At the r2SCAN meta-GGA level, a neutral C interstitial in V3P (I-4) (32-atom cell, from the pure elements) shows an E$_{form}$ of 1.00 eV. At the BEEF-vdW level, a neutral missing S atom in triclinic Bi$_{2}$Te$_{2}$S (No. 2) (30-atom supercell, referenced to the pure elements) (remark: doubtful: it includes the strain energy of another functional's geometry) shows an E$_{form}$ of 1.12 eV. At the GGA-PBEsol level, a neutral missing Se atom (5-fold site) in monoclinic RbKSe$_{5}$ (No. 8) (28-atom supercell, referenced to the pure elements) shows an E$_{form}$ of 0.60 eV. At the GGA-PBEsol level, a neutral missing Y atom in trigonal YScSb$_{2}$ (No. 164) (36-atom supercell, referenced to the pure elements) shows an E$_{form}$ of 4.43 eV. At the PET-OMat-S (machine-learned potential) level, a neutral missing Ta atom in tetragonal MgTaRh$_{2}$ (No. 139) (32-atom supercell, referenced to the pure elements) shows an E$_{form}$ of 1.73 eV. According to GGA-PBEsol, a neutral missing Se atom (next to 1 Cu, 1 Sc and 2 Zr) in orthorhombic ScCuZrSe$_{4}$ (No. 74) (28-atom supercell, referenced to the pure elements) has an E$_{form}$ of 3.37 eV. According to HSE06 hybrid DFT, a neutral Tl vacancy in CaTl2O4 (Cmcm) (42-atom cell, from the pure elements) (remark: doubtful: it includes the strain energy of another functional's geometry) has an E$_{form}$ of 6.24 eV. According to mBEEF, a neutral Zn vacancy in Ca4ZnAl (P4/mmm) (24-atom cell, from the pure elements) (remark: doubtful: it includes the strain energy of another functional's geometry) has an E$_{form}$ of 1.07 eV. According to vdW-DF-cx, a neutral missing Se atom (site 3 of 3) in a sheet of Zr$_{2}$Se$_{3}$Te (24-atom supercell, referenced to the pure elements) (remark: doubtful: it includes the strain energy of another functional's geometry) has an E$_{form}$ of 2.97 eV. At the r2SCAN meta-GGA level, neutral Zn on the Ni site (site 1 of 2) in hexagonal Ni$_{6}$ZnSn (No. 187) (24-atom supercell, referenced to the pure elements) shows an E$_{form}$ of -0.22 eV. According to MACE-MPA-0 (machine-learned potential), the neutral O interstitial in tetragonal YInAl$_{2}$N$_{4}$ (No. 82) (40-atom supercell, referenced to the pure elements) has an E$_{form}$ of -0.27 eV. According to AM05, a neutral missing Zn atom (site 1 of 4) in trigonal Mg$_{3}$HgZn$_{4}$Te$_{8}$ (No. 156) (48-atom supercell, referenced to the pure elements) (remark: doubtful: it includes the strain energy of another functional's geometry) has an E$_{form}$ of 2.51 eV. According to mBEEF, neutral Ni on the Y site in cubic MgYNi$_{4}$ (No. 216) (24-atom supercell, referenced to the pure elements) (remark: doubtful: it includes the strain energy of another functional's geometry) has an E$_{form}$ of 2.85 eV. According to PET-OMat-S (machine-learned potential), a neutral missing La atom in trigonal SrLaPt$_{2}$P$_{2}$ (No. 164) (24-atom supercell, referenced to the pure elements) has an E$_{form}$ of 4.86 eV. At the BEEF-vdW level, neutral interstitial F in tetragonal Cs$_{2}$IrFCl$_{5}$ (No. 107) (36-atom supercell, referenced to the pure elements) (remark: doubtful: it includes the strain energy of another functional's geometry) shows an E$_{form}$ of -0.65 eV. At the DFT-LDA level, neutral interstitial As in cubic Ti$_{4}$As$_{3}$ (No. 220) (28-site supercell, μ_As at the As-rich limit) (remark: doubtful: it includes the strain energy of another functional's geometry) shows an E$_{form}$ of 3.60 eV. According to HSE06 hybrid DFT, neutral C on the N site (next to 6 Nb) in trigonal Ta$_{3}$Nb$_{2}$C$_{2}$N$_{3}$ (No. 156) (40-atom supercell, referenced to the pure elements) (remark: doubtful: it includes the strain energy of another functional's geometry) has an E$_{form}$ of 2.13 eV. At the HSE06 hybrid DFT level, a neutral missing Ni atom (8-fold site) in rhombohedral Sc$_{2}$Ni$_{3}$Sn$_{2}$ (No. 160) (28-atom supercell, referenced to the pure elements) (remark: doubtful: it includes the strain energy of another functional's geometry) shows an E$_{form}$ of 1.10 eV. At the DFT-LDA level, the neutral F interstitial in monoclinic Ga$_{5}$As$_{3}$Sb$_{2}$ (No. 8) (30-atom supercell, referenced to the pure elements) (remark: doubtful: it includes the strain energy of another functional's geometry) shows an E$_{form}$ of -2.37 eV. At the r2SCAN meta-GGA level, a neutral missing Te atom (site 1 of 2) in rhombohedral La$_{8}$Ge$_{3}$AsTe$_{4}$ (No. 166) (32-atom supercell, referenced to the pure elements) shows an E$_{form}$ of 4.66 eV. At the SevenNet-l3i5 (machine-learned potential) level, neutral Ti on the vanadium site (site 1 of 2) in tetragonal TiV$_{5}$Sb$_{2}$ (No. 115) (32-atom supercell, referenced to the pure elements) shows an E$_{form}$ of -0.08 eV. According to DFT-LDA, neutral S on the Se site (site 2 of 4) in trigonal PtSSe (No. 156) (36-atom supercell, referenced to the pure elements) (remark: doubtful: it includes the strain energy of another functional's geometry) has an E$_{form}$ of -0.39 eV. According to optPBE-vdW, a neutral missing Si atom in orthorhombic TaRuSi (No. 62) (24-atom supercell, referenced to the pure elements) (remark: doubtful: it includes the strain energy of another functional's geometry) has an E$_{form}$ of 3.07 eV. According to GGA-PBEsol, neutral Hf on the Ti site in tetragonal Hf$_{2}$TiInN (No. 123) (30-atom supercell, referenced to the pure elements) has an E$_{form}$ of 0.52 eV.